{"compound": "H at an O vacancy site in amorphous In Ga oxide with In and Ga in the atomic ratio 2:1", "system": "q = -1, H bound to Ga (1.80 Å), In (1.97 Å) and In (2.41 Å), with its nearest O at 2.43 Å", "method": "r²SCAN", "remark": "a learned potential made the glass; this method's wavenumbers just missed their lab check", "top harmonic frequency among the H vibrations [cm-1]": 1165, "QB(H) [e]": -0.51}